Calculated properties

## monoclinic ordered Al₀.₅Ga₁.₅P₀.₅Sb₀.₅Bi (Cm)
PET-MAD-S 1.6 (machine-learned potential) results
volume per atom: 28.0 A^3/atom

## WO2 (P63/mmc), sheet, 2 layers
DFT-LDA results
conduction band minimum below the vacuum level: 5.33 eV

## PtSeTe (Cm), (010) surface, 7.8 Å film
DFT (PBEsol) results
work function Φ: 4.92 eV

## rhombohedral InGaNSb (R3m), (11-20) facet, 9.7 Å film
PBEsol+D3(BJ) results
work function Φ: 4.30 eV

## monoclinic ordered AlTe₀.₃₇₅Se₀.₃₇₅S₀.₂₅ (Pm)
r²SCAN+D3(BJ) results
mh* (harmonic average over directions): 0.339 m0

## rhombohedral ordered Ga₀.₅Al₀.₅P₀.₅Sb₀.₅ (R3m), As substitutional on P, 1 in 7
vdW-DF2 results
average DOS within approximately ±0.4 eV of the Fermi level: 0.049 states/eV per atom

## Zr2CS MAX phase (P63/mmc), neutral Zr vacancy, 32-atom cell, from the pure elements
PET-OMAD-S (machine-learned potential) results
formation energy E_f: 4.69 eV

## tetragonal NiZnAl₄ (I422), (1 0 0) facet, 12.1 Å film
DFT-LDA results
work function Φ: 4.31 eV

## tetragonal LaAuAl₃ (I4mm), (1 0 0) facet, 8.7 Å film
vdW-DF-cx results
work function Φ: 3.78 eV

## 4H-SiC (P63mc), In substituting for Si (site 2 of 2), 1 in 16
DFT (PBE) results
energy of substitution: 4.43 eV

## SnSb2Te4, Bi substituting for Sb in a sheet, 1 in 8
WC results
conduction band minimum below the vacuum level: 4.39 eV

## tetragonal AgInSe₂, neutral vacant In site, 32-atom cell
r2SCAN meta-GGA results
average nearest-neighbor outward relaxation at the defect site: -0.160 Å
greatest distance moved by any host atom: 0.237 Å

## tetragonal Na₃VO₄ (I-42m), neutral interstitial H, under +2.4% of biaxial strain in the (001) plane, 32-atom cell
DFT (PBEsol) results
total spin magnetic moment of the cell: 1 μ_B
maximum local spin moment: 0.507 μ_B

## rhombohedral Ag₂Nb₄O₁₁ (R3c), N substitutional on O (site 5 of 5), 1 in 22
B3LYP results
theoretical electronic gap between occupied and empty levels: 1.929 eV
total spin magnetic moment of the cell: 1 μ_B
maximum local spin moment: 0.349 μ_B

## orthorhombic Sc₂Pt₃Si₂ (Pbam), neutral Pt-on-Si antisite defect, 28-atom cell, from the pure elements
PET-OMat-S (machine-learned potential) results
formation energy E_f: 1.24 eV

## rhombohedral ordered CdI₁.₅Cl₀.₅ (R-3m)
r²SCAN+D3(BJ) results
CBM effective mass: 0.46 m0